- gallium zinc oxide (amorphous, 2 Ga per 1 Zn), 24 Zn atoms, quenched, defect-free, sample ID 2: r2SCAN (remark: not checked against measurements; a learned potential made the glass) SD over atoms of the Zn 1s chemical shift (initial state) 0.33 eV, most negative initial-state Zn 1s XPS chemical shift from the mean binding energy -0.53 eV, maximum initial-state Zn 1s binding-energy shift relative to the mean over these atoms 0.58 eV
- amorphous multicomponent oxide with In, Ga and Zn cations in a mole ratio of 1:3:2, 24 Zn atoms, quenched, defect-free, sample ID 5: r2SCAN (remark: not checked against measurements; a learned potential made the glass) SD over atoms of the Zn 1s chemical shift (initial state) 0.24 eV, most negative initial-state Zn 1s XPS chemical shift from the mean binding energy -0.47 eV, maximum initial-state Zn 1s binding-energy shift relative to the mean over these atoms 0.37 eV
- amorphous multicomponent oxide with In, Ga and Zn cations in a mole ratio of 3:1:1, 14 Zn atoms, quenched, defect-free, sample ID 3: r2SCAN (remark: not checked against measurements; a learned potential made the glass) SD over atoms of the Zn 1s chemical shift (initial state) 0.24 eV, most negative initial-state Zn 1s XPS chemical shift from the mean binding energy -0.44 eV, maximum initial-state Zn 1s binding-energy shift relative to the mean over these atoms 0.57 eV
- amorphous multicomponent oxide with In, Ga and Zn cations in a mole ratio of 10:1:1, 6 Zn atoms, quenched, defect-free, sample ID 2: r2SCAN (remark: not checked against measurements; a learned potential made the glass) SD over atoms of the Zn 1s chemical shift (initial state) 0.29 eV, most negative initial-state Zn 1s XPS chemical shift from the mean binding energy -0.49 eV, maximum initial-state Zn 1s binding-energy shift relative to the mean over these atoms 0.41 eV